DFT results

1. CsKPtP2 (space group Cmcm): r²SCANh theoretical bandgap energy 1.8 eV